Calculated properties

Crystal  Symmetry  Functional  Result
Zr2Si4CGe5  P3m1  DFT-PBE  density 4.930 g/cm³; mean distance to the nearest neighbour 2.347 Å; lattice constant a 3.296 Å; lattice constant c 23.99 Å; mean distance from the Zr site to its 4 nearest neighbours 2.831 Å
InCaLiF6  P-31c  DFT-PBE  shear modulus (Hill average) 25.92 GPa; Young's modulus (Hill average) 67.24 GPa; elastic constant C11 87.18 GPa; elastic constant C12 39.82 GPa; elastic constant C13 42.60 GPa